Calculated properties

According to r²SCAN on r²SCAN+rVV10 geometries, the reaction Si-O + H2 → Si-H + H-O of one molecule with one Si-O bond in SiO2 glass of ordinary density modelled by the bond-switching method (minimum from a search over such bonds) (remark: barely checked against measurements; the glass is a bond-switching model; probably about 0.2 eV too low, to judge by coupled cluster on molecules; the attacked bond doesn't fully break) has a transition-state energy relative to the gas-phase molecule and pristine glass of 1.95 eV.

At the rev-vdW-DF2 level, the IrSi(011) slab with one H atom substituted at the Ir site 3.5 Å below its Si-terminated surface (axes b < a < c, H sits at the side of the vacancy, whose formation is included) shows a signed vertical distance of H above the clean slab's top atoms of -3.72 Å, a deviation of the hydrogen atom from the regular lattice position of 1.28 Å, a closest hydrogen–iridium contact distance of 1.66 Å, a closest hydrogen–silicon contact distance of 1.91 Å, a net charge on hydrogen (Bader partitioning) of -0.19 e and a maximum host-atom displacement Δr_max of 0.53 Å.

According to B3LYP-D4/C-PCM, the intermediate in the aqueous oxidation of the Si-Si bond of Si(OH)3-SiH2F (a cluster model of silicon) by peracetic acid (3 further explicit waters, etchant at 1 mol/L, multistep oxidation; at this point: with the bond whole) has a distance between the central Si and the leaving Si of 2.349 Å.

According to rev-vdW-DF2, Ir(CH2CHCH2)3* dissociation to Ir(CH2CHCH2)2(CH2CHCH)* + H* on CH2CHCH2/Ir(111) with 3.1 CH2CHCH2 species/nm² (cell cross-section 1.61 nm^2) (remark: this method missed its lab check on clean surfaces' barriers; the barrier may be far too high, as the path may not begin at the reactant's lowest pose) has an E_a from the adsorbed reactant of 0.55 eV.

According to r²SCAN+rVV10//rev-vdW-DF2, the reaction Hf(NH)Cl2* → Hf(HCl)NCl* on Hf/N-terminated HfN(100) (remark: this method puts whole depositions too far uphill) has a reaction energy with each species adsorbed separately of 3.14 eV.

At the DD-r²SCAN level, the Mg-Mg pair (Mg(B)–Mg(B)) in cubic boron nitride (space group F-43m) (charge-state-specific ground-state geometry) (remark: not checked against measurements) shows a charge-state -1 relaxation volume, Fermi level pinned to the valence band edge of 20.1 Å^3, a defect relaxation volume in charge state -1 at E_F = E_CBM of 19.5 Å^3, a biaxial strain coefficient of the defect formation energy ((001) plane, tensile positive), lowest value over all orientations, charge state -1, Fermi energy at the valence-band edge of -850 meV/%, a max. slope of formation energy vs. (001) biaxial tensile strain across orientational variants of the defect, q = -1, E_F = VBM of -721 meV/%, a rate of change of the formation energy with uniaxial-stress tensile strain along [110], q = -1, Fermi energy at the valence band edge, lowest value over orientations of -473 meV/% and a max ∂E_form/∂ε for [110] uniaxial stress, tension positive, maximum taken over orientations, charge state q = -1, ε_F = VBM of -255 meV/%.

According to HSE06 (relaxed in HSE06), an interstitial O2 molecule in amorphous In-Ga-Zn oxide (In:Ga:Zn = 1:3:2) (at a site beside a void where it rests at charge 0 as a triplet O2 molecule, with O bonded to no metal, and O bonded to no metal, Fermi level at the conduction band minimum, against O2 gas) (remark: a learned potential made the glass; not checked against measurements, and a related check on crystals missed; without dispersion; one site in one model) has a formation energy in charge state -1 of -0.05 eV.

According to DFT-HSE06, the Mg-Mg pair (Mg(Al)–Mg(Al)) in corundum (alumina) (charge +1, spin 3/2, about C1 symmetry, nucleus: O with 4 Al at 1.87 to 2.04 Å, 2.49 Å from the atom with the most spin) (remark: the ground state is unsure) has an isotropic ¹⁷O hyperfine constant A_iso of -6.48 MHz, an anisotropic part b of the ¹⁷O hyperfine interaction (A∥ = a_iso + 2b) of -9.37 MHz, a ¹⁷O C_Q of -1.21 MHz, a η_EFG of 0.84, a net spin within the atom's Voronoi cell of 0.163 electrons and an atomic s spin population ρ_s (PAW sphere) of 0.004 electrons.

At the DFT-PBEsol level, a 4-atom Nb cluster on bare β-Mo2N(001) (minimum-energy piled-up or vertical arrangement) shows a minimum Nb–Nb distance within the cluster of 2.27 Å, a minimum distance to surface N atoms of 2.10 Å, a Bader net charge on the supported cluster (positive = electron-deficient) of 1.17 e, a m_s of the cluster (Hirshfeld, net) of 0.0 Bohr magnetons and a cluster–substrate binding energy excluding the relaxation of the detached cluster (positive = bound) of 10.81 eV.

At the rev-vdW-DF2 with HSE06 band edges level, Gd on Mg's site in Mg3CdTe4 (space group P-43m) (an ordered alloy, with the pure elements as reservoirs) (remark: the guest's 4f shell is frozen; not checked against measurements) shows a formation energy with the Fermi level at midgap of -0.31 eV and a preferred defect charge q with the electron chemical potential at mid-gap of 1 e.

At the DFT-HSE06 level, the B-Sc pair (B(Mg)–Sc(Mg)) in B1 magnesium oxide (charge +1, spin 1/2, about Cs symmetry, nucleus: B with 3 O at 1.53 to 1.54 Å and 3 Mg at 2.53 Å, part of the defect and with the most spin) (remark: in a test radical the isotropic part was over 25% off the all-electron value) shows a principal ¹¹B hyperfine coupling constant of smallest magnitude of 603 MHz, an intermediate-magnitude principal value of the ¹¹B hyperfine tensor of 603 MHz, a ¹¹B principal hyperfine component A_zz (largest in magnitude) of 717 MHz and a core-polarization contribution to the ¹¹B isotropic hyperfine coupling constant of -35.4 MHz.

According to PBEsol on HSE06 geometries, a substitutional Bi impurity at the Ti site (Bi(Ti)) in anatase titanium dioxide (charge 0, spin 1/2, about D2d symmetry, nucleus: Ti with 6 O at 1.89 to 2.04 Å, 3.85 Å from the atom with the most spin, mean of 4 alike) (remark: this charge is never the stable one) has an isotropic part of the ⁴⁷Ti hyperfine tensor of 0.77 MHz, a dipolar hyperfine constant T for ⁴⁷Ti (A∥ = a_iso + 2T) of 0.49 MHz, a ⁴⁷Ti QCC of -23.0 MHz and a net spin within the atom's Voronoi cell of 0.021 electrons.

According to r²SCAN+rVV10, a dangling bond of Ge3≡Ge• type near the Ge(001)/GeO2 interface (1.5 Å into the Ge from interface 2, total charge 0, reaction: Ge• + HF → Ge-F + H) (remark: one path at one site in one model; the released atom ends up bonded, not free; not checked against measurements) has an E_a (forward) of 1.58 eV, an E_TS − E_FS of 0.47 eV and a ΔE_rxn of 1.11 eV.

At the HSE06 + one-dimensional multiphonon theory level, the Ga-S pair (Ga(Ge)–S(Ge)) in diamond-cubic germanium (total magnetic moment 1 μB for q = 0 and 0 μB for q = -1) (remark: it has rearranged away from the named sites; one vibration describes it poorly; such values missed their lab check badly, and real capture can be far faster) shows a σ_n(T = 300 K) for direct multiphonon capture of an electron at a defect of charge 0 of 2.5e-15 cm², a σ_n(T = 150 K) for direct multiphonon capture of an electron at a defect of charge 0 of 4.1e-16 cm², a σ_n(T = 450 K) for direct multiphonon capture of an electron at a defect of charge 0 of 4e-15 cm², an electron trapping coefficient at 300 K via direct multiphonon emission, trap charge state 0 prior to capture of 6.4e-08 cm³/s and an apparent activation energy for thermally activated electron capture, from σ_n(T) near 300 K, capture at charge 0 of 0.04 eV.

At the DFT-r2SCAN level, Li at the Cu(111)/Ru(0001) coincidence interface (A = 0.72 nm² per solute, coincidence lattice of 13:12 surface meshes, azimuthal rotation 16.1°, Ru strained by -2.7% and -2.7%) (remark: not checked against measurements; an idealized interface, with no sites tried inside the Ru; the conductor would break within itself first) shows a free-surface segregation energy E_seg (substitutional site in bulk Cu → Ru fracture surface, negative if bound) of -1.06 eV.

According to HSE06 ΔSCF on r²SCAN geometries, the Cl-Mg pair (Cl(O)–Mg(Zr)) in m-zirconia (charge +3, on the O site with 3 Zr at 2.05 to 2.16 Å, atom: Mg with 5 O at 1.94 to 2.18 Å and 1 Cl at 2.44 Å, part of the defect) (remark: such values missed their lab check, which had only other elements; the frozen core may make Mg's shifts 10 to 20% too large) has a ΔE_B(Mg 2p) relative to Mg_Zr (q = -2) of 1.03 eV.

At the PBEsol on HSE06 geometries level, the W-vacancy pair (W(Hf)–V(O)) in m-hafnium oxide (charge -2, spin 1, on the O site with 3 Hf at a mean 2.08 Å, about C1 symmetry, nucleus: W with 4 O at 2.06 to 2.18 Å and 2 Hf at 2.75 to 2.77 Å, part of the defect and with the most spin) (remark: transition-metal guests' couplings missed their lab check; the ground state is unsure; the orbital term is left out, and may be large; the isotropic part lacks core polarization) shows an axial hyperfine parameter b for ¹⁸³W (with A∥ = a + 2b) of 12.7 MHz.

At the LAK on r²SCAN geometries level, an O atom (bonded to 1 Ga and 2 Zn; 3.26 Å from the defect) at an O vacancy (charge 0; the missing O was bonded to 4 Zn; nearest metals Zn at 1.6 Å, Zn at 1.8 Å, Zn at 1.8 Å, Zn at 2.9 Å and Zn at 3.1 Å) in amorphous indium gallium zinc oxide with an atomic ratio of In:Ga:Zn = 1:3:6 (remark: such values missed their lab check; a learned potential made the glass) shows a nuclear quadrupole coupling constant C_Q of ¹⁷O of 2.66 MHz.

According to DFT-r2SCAN, Rh on Hf's site in HfZrO4 (space group P-1) (an ordered alloy) has a rhodium Bader net charge at a total defect charge of +2 of 1.96 e, a rhodium Bader net charge at a total defect charge of +1 of 1.83 e, a rhodium Bader net charge at a total defect charge of 0 of 1.68 e, a rhodium Bader net charge at a total defect charge of -1 of 1.40 e, a rhodium Bader net charge at a total defect charge of -3 of 0.63 e and a rhodium Bader net charge at a total defect charge of -5 of -0.20 e.

At the r²SCAN-D4/SMD//B3LYP-D4 level, the Sn-N bond-breaking reaction in wet etching of an oxidized tin nitride surface (modeled as the cluster SnF3-NHSn(OH)3) by aqueous HCl (explicit solvation by 3 extra waters, 1 molar etchant in preassociated form, bond from metal to entering group formed first) (remark: this method missed its lab check; no saddle was found, so a constrained structure stands in for it; includes the metal's uptake of water; the metal may hold too few waters; forms with a further bridge, which can be much lower, were left out) shows a ΔG(isolated reactants → transition state 2) for cleavage of the Sn–N bond at 25 °C of -122.7 kJ/mol.

At the DFT-r2SCAN level, interstitial O near the interface of amorphous Al2O3 on amorphous SiO2 (4.7 Å into the amorphous Al2O3 from interface 1, bonded to 2 Al + 1 O at charge +1, bonded to 3 Al at charge -2) (remark: one site in one model; includes a wider rearrangement of the stack; the defect moves or rebonds away from this site; not converged with the cell's size; its depth differs with its charge; the same calculation in HSE06 missed its lab check) shows an effective electron correlation energy, U_eff, of the defect in charge state -1 of -0.51 eV.

According to r²SCAN molecular dynamics, one impact of a neutral 75 eV Ar atom on Si(100)-(2×1), with one Br on each dimer atom (incident along the normal, aimed at a point 0.1 Å from the highest atom, which is Br, on a line that passes 0.10 Å from Br 2.1 Å above the top and 0.70 Å from Si at the top, slab at 0 K) (remark: one trajectory, not a mean) has a distance of closest approach between the projectile and any Br atom of 1.24 Å, a distance of closest approach between the projectile and any Si atom of 3.29 Å, a maximum Si recoil energy in the slab of 25.37 eV and a maximum Br recoil energy in the slab of 54.19 eV.

At the HSE06 on r²SCAN+rVV10 geometries level, polar orthorhombic (Pca21) HfO2 with Al on 12.5% of the cation sites and compensating vacancies on 3.12% of the O sites (ε_xx = ε_yy = -2% referred to the polar phase's (001) plane, this phase's own lowest-energy orientation, one SQS realization, Hf28Al4O62) (remark: not checked against measurements; a more distorted form of the stress-free polar phase is lower) shows an energy above the polar Pca2_1 film of -28.6 meV per formula unit.

According to optB88-vdW//rev-vdW-DF2, adsorbed H2O on NiSi(111) (mixed Ni/Si termination, O precoverage 13.0 nm⁻²) (cell cross-section 1.16 nm^2) (remark: the same calculation in rev-vdW-DF2 missed its lab check on clean surfaces; the surface itself rearranges; the layer rearranges into a lower form than its reference; the layer has a lower arrangement that the search missed; may include a further rebuilding of the surface) has a chemisorption or physisorption energy (negative if bound) of -1.13 eV and an E_ads − E_ads(clean surface), positive if weaker of -0.57 eV.

At the harmonic transition-state theory on RPBE//rev-vdW-DF2 level, the reaction Pt(CH3)3(Cp)* → Pt(CH3)2(Cp)* + CH3* on Si-terminated PtSi(011) (axes b < a < c) precovered with 3.8 N(CH3)2 per nm² (1.58 nm² cell) (remark: may be too fast, as any rise to the separated fragments isn't counted; the reactant is unbound in this method, so this means little) shows a log10(k_1/s⁻¹), forward step, T = 200 °C of -3.8, a log10(k_1/s⁻¹), forward step, T = 300 °C of -1.0 and a log10(k_1/s⁻¹), forward step, T = 400 °C of 0.9.

At the DFT-HSE06 level, Ar migration by the interstitial mechanism in Cu2O (space group Pn-3m) (path: the lowest for long-range travel, charge 0) (remark: an unconfirmed saddle; not checked against measurements) shows a migration energy ΔE_m of 0.34 eV.

At the DFT-HSE06 level, an intact Si-O bond near the interface of amorphous SiO2 on (-201) β-Ga2O3 (1.7 Å into the amorphous SiO2 from interface 1, total charge 0, reaction: Si-O + a free H atom → Si• + H-O) (remark: one path at one site in one model; the bonds that change differ from those named; an end point may not be fully relaxed; the path dips below its start; the reactants have a lower arrangement; not checked against measurements) shows an initial-state energy referenced to the neutral site and a free hydrogen atom of 0.40 eV.

According to optB88-vdW//rev-vdW-DF2, the dissociation of adsorbed RuO(CH2CHCHCH2) into adsorbed Ru(CH2CHCHCH2) and O on O-precovered Ru(10-15) (8.9 O atoms per nm²) (cell cross-section 1.35 nm^2) (remark: the same calculation in rev-vdW-DF2 missed its lab check on clean surfaces' barriers; the layer rearranges into a higher form than its reference, and a lower one may exist; the search may have missed a lower arrangement of the layer) has an E_a from the adsorbed reactant of 1.24 eV and a reverse activation barrier from the separately adsorbed products of 1.35 eV.

At the LAK ΔSCF on r²SCAN geometries level, an O atom (neighbours Ga at 1.84 Å (which has 4 O), In at 2.02 Å (4 O), In at 2.08 Å (5 O); 2.44 Å from the defect) at an O vacancy holding one H (charge +1; as H on metal; the missing O was bonded to 3 In and 1 Ga; nearest metals In at 2.3 Å, In at 2.4 Å, Ga at 2.4 Å, In at 2.5 Å and Ga at 2.8 Å) in amorphous indium gallium zinc oxide with an atomic ratio of In:Ga:Zn = 2:3:1 (remark: not checked against measurements; a learned potential made the glass; without the cell's charged background, about 0.2 eV higher per unit of positive charge) shows a XPS chemical shift ΔE_b of the O 1s level relative to its mean in the defect-free film of 0.55 eV.

At the CCSD(T) with measured sublimation enthalpies and rev-vdW-DF2's formation energy of the solid level, the reaction Ti(N(CH3)2)3Cp(g) + 8 Al(CH3)2Cl(g) + 9/2 H2(g) → Al3Ti(s) + AlCp(g) + 4 Al(CH3)Cl2(g) + 3 HCN(g) + 15 CH4(g) shows an enthalpy of reaction at 298 K of -2.40 eV.

At the PBE0-D3(BJ)/SMD//B3LYP-D4 level, the aqueous cleavage of the Si-O bond of Si(OH)3-OH by water (helped by NH4⁺) (microsolvated by 3 extra waters, 1 mol/L etchant, associative route) (remark: this method missed its lab check) shows an overall free-energy barrier ΔG‡ (25 °C, largest climb from the reactants or any earlier minimum) of 85.7 kJ/mol and a per-bond log10 TST rate (rate in s⁻¹) for 1 M etchant at T = 25 °C of -2.2.

According to HISS, Bi on La's site in hexagonal La2O3 (space group P-3m1) (net spin 0 μB at charge 0 and 1 μB at charge -1, in a metastable form at charge 0) (remark: one charge is never the lowest (negative U); the host also self-traps holes; from an extrapolated curve; such barriers missed their lab check, and real ones can be far lower) has a Marcus activation energy for hole capture by the defect in charge state -1 of 1.34 eV.